bare Mo(110), reaction SiMe2(NMe2)2 → SiMe2(NMe2)* + NMe2* (SiMe2(NMe2)2 = bis(dimethylamino)dimethylsilane), 1.12 nm² cell, gas at 10 Pa by transition-state theory on rev-vdW-DF2//r2SCAN+rVV10 (remark: this method missed its lab check on sticking probabilities; crowded by its periodic images; the product can fall back, so it assumes a further step that takes 1 s) => log10 of the net rate per site in s⁻¹, ignoring competing reactions (150 °C) 4.3, log10 of the net rate per site in s⁻¹, ignoring competing reactions (250 °C) 4.2, log10 of the net rate per site in s⁻¹, ignoring competing reactions (350 °C) 1.3, log10 of the net rate per site in s⁻¹, ignoring competing reactions (450 °C) -1.1
monoclinic hafnium oxide (space group P2₁/c, monoclinic), Moᵢ defect, charge +2, spin 1, about Ci symmetry, nucleus: O with 1 Mo at 2.05 Å and 3 Hf at 2.16 to 2.20 Å, 2.05 Å from the atom with the most spin, mean of 2 alike by PBEsol on HSE06 geometries (remark: the ground state is unsure) => isotropic ¹⁷O hyperfine coupling a -0.30 MHz, axial ¹⁷O hyperfine coupling b (A∥ = a + 2b) 3.64 MHz, quadrupole coupling eQVzz/h of ¹⁷O 2.03 MHz, net spin on the atom (in its Voronoi cell) 0.111 electrons